Compound & Symmetry & Functional & Remark & top zone-centre optical mode [cm⁻¹] \\
\hline
BeCd₄Se₃Te₂ & Imm2 & r²SCAN & without LO-TO splitting & 436 \\